{"compound": "hexagonal AlCoTi", "space_group": "P-62m", "system": "(10-10) slab, 19.9 Å film", "method": "PBEsol", "magnetic moment [μB/atom]": 0.02}
{"compound": "TiTe2", "space_group": "P63mc", "method": "r2SCAN+D3(BJ)-ATM", "average DOS within approximately ±0.4 eV of the Fermi level [states/eV per atom]": 0.432}
{"compound": "In₅Ti₂", "system": "slab model of the (100) surface, about 10 Å thick, with Ga for the outermost In", "method": "PBEsol", "magnetic moment [μB/atom]": 0.14}
{"compound": "tetragonal Sn₂AuPdSr", "space_group": "P4/nmm", "system": "(100) slab, 4.7 Å film", "method": "HSE06", "electron work function [eV]": 3.59}